| crystal | symmetry | system | theory | remark | result | lab value |
|---|---|---|---|---|---|---|
| N1 W2 | P63/mmc | 300 K | r²SCAN | metallic, and in good metals electrons carry most of the heat; the lattice part leaves out scattering by electrons, so may be too high | electronic thermal conductivity from the Wiedemann–Franz law at room temperature 33 W/(m K); lattice contribution to the thermal conductivity parallel to a 160 W/(m K); lattice thermal conductivity along [010] 160 W/(m K); κ_lat (c axis) 46 W/(m K) | - |
| C1 Mo2 | Pbcn | 300 K | r²SCAN | metallic, and in good metals electrons carry most of the heat; the lattice part leaves out scattering by electrons, so may be too high | electronic thermal conductivity from the Wiedemann–Franz law at room temperature 22 W/(m K); lattice thermal conductivity 21 W/(m K); κ_lat without phonon-isotope scattering 31 W/(m K); lattice thermal conductivity at a grain size of 100 nm 12 W/(m K); lattice thermal diffusivity 8.1 mm²/s; isochoric heat capacity per unit volume 2.62 MJ/(m³ K); anharmonic linewidth/frequency (heat-capacity-weighted, %) 0.14 | C1 Mo2 (hexagonal, P63/mmc): thermal conductivity = 22 W/(m K) |
| B1 Co2 | I4/mcm | 300 K | r²SCAN | metallic, and in good metals electrons carry most of the heat; the lattice part leaves out scattering by electrons, so may be too high | Wiedemann–Franz estimate of the electron thermal conductivity in PBEsol at room temperature 49 W/(m K); lattice contribution to the thermal conductivity parallel to a 16 W/(m K); lattice thermal conductivity along [010] 16 W/(m K); κ_lat (c axis) 16 W/(m K) | thermal conductivity = 14 W/(m K) |
| NiAs-type CuSn | - | 300 K | r²SCAN | metallic, and in good metals electrons carry most of the heat; the lattice part leaves out scattering by electrons, so may be too high | electronic thermal conductivity from the Wiedemann–Franz law at room temperature 120 W/(m K); lattice contribution to the thermal conductivity parallel to a 4.2 W/(m K); lattice thermal conductivity along [010] 4.2 W/(m K); κ_lat (c axis) 5.0 W/(m K) | - |